Calculated properties

With rev-vdW-DF2, we obtain for antimonselite (Sb$_2$Se$_3$) a median optical transition energy of 2.343 eV. With HSE06+BSE, we obtain for PbMgSe$_2$ in Pmmn a median optical transition energy of 3.088 eV. Calculations on beta-AgBiSe$_2$ (at 1.5 GPa) with HSE06+BSE yield a median optical transition energy of 2.691 eV. With PBEsol, we obtain for Hf2ZrSiO8 in P-42m a median optical transition energy of 8.976 eV. Calculations on CuC$_2$N$_3$ in Cmcm (+2.4% shear strain between [001] and [100]) with HSE06+BSE yield a median optical transition energy of 5.225 eV. With HSE06+BSE, we obtain for KAlSe$_2$ in I4/mcm (-2.4% biaxial strain in the (001) plane) a median optical transition energy of 5.945 eV. Calculations on Sr$_2$SnO$_4$ in P4$_2$/ncm (+1% uniaxial strain along [001], other dimensions held) with r2SCAN yield a median optical transition energy of 9.309 eV, a total energy per atom referenced to zero strain of 0.878 meV/atom and a uniaxial stress (tension positive) of 2.181 GPa. With r2SCAN+rVV10, we obtain for SiC$_2$N$_4$ in Pn-3m (+3.6% biaxial strain in the (111) plane, other dimensions held) a median optical transition energy of 6.495 eV, a total energy per atom referenced to zero strain of 36.01 meV/atom and an average in-plane stress (tensile positive) of 7.601 GPa.